DFT results

When a P63/mmc Ti(10-10)/P4/nmm AcOCl(001) junction is calculated with r2SCAN+rVV10, the shortest interatomic distance across the interface is 2.56 angstrom and the interface dipole Δ is 1.01 eV.
We ran r2SCAN+rVV10 on I4/mmm Y2BiO2(103) on P-4m2 InGaP2(100) [zincblende (110)] and found that its shortest interatomic distance across the interface is 2.25 angstrom and its interface dipole Δ is -1.24 eV.
We ran r2SCAN+rVV10 on an I4/mmm MoSi2(001)/P3121 B2O3(01-11) junction and found that its shortest interatomic distance across the interface is 1.68 angstrom and its interface dipole Δ is 0.30 eV.
When a Fm-3m TaN(100)/R-3m RbSmSe2(10-14) junction is calculated with r2SCAN+rVV10, the shortest interatomic distance across the interface is 2.43 angstrom and the interface dipole Δ is 0.31 eV.
We ran r2SCAN+rVV10 on a Pnnm CrB4(101)/Pnma BaI2(100) junction and found that its shortest interatomic distance across the interface is 2.73 angstrom and its interface dipole Δ is 0.59 eV.
When a R-3m PdCoO2(01-12)/Pmc21 InGaN2(100) [wurtzite (11-20)] junction is calculated with r2SCAN+rVV10, the shortest interatomic distance across the interface is 1.96 angstrom and the interface dipole Δ is 0.25 eV.
When a Pnma Ni2Si(001)/Cmc21 BaZnF4(010) junction is calculated with r2SCAN+rVV10, the shortest interatomic distance across the interface is 1.92 angstrom and the interface dipole Δ is 1.36 eV.
When a P-3m1 PtSe2(0001)/Cc Cu2GeS3(010) junction is calculated with r2SCAN+rVV10, the shortest interatomic distance across the interface is 3.20 angstrom and the interface dipole Δ is 0.00 eV.
We ran r2SCAN+rVV10 on a Pm-3m YbIn(100)/Pnna GeAsSe(001) junction and found that its shortest interatomic distance across the interface is 2.65 angstrom and its interface dipole Δ is -2.02 eV.
We ran r2SCAN+rVV10 on I41/amd Mo2N(001) on Fm-3m ZrO2(111) and found that its shortest interatomic distance across the interface is 2.08 angstrom and its interface dipole Δ is -0.21 eV.
We ran r2SCAN+rVV10 on a Fm-3m HfN(100)/Fm-3m ThO2(110) junction and found that its shortest interatomic distance across the interface is 2.03 angstrom and its interface dipole Δ is 1.30 eV.
We ran r2SCAN+rVV10 on an I-4 Ni3P(100)/C2/c Li3TaO4(001) junction and found that its shortest interatomic distance across the interface is 1.89 angstrom and its interface dipole Δ is 0.98 eV.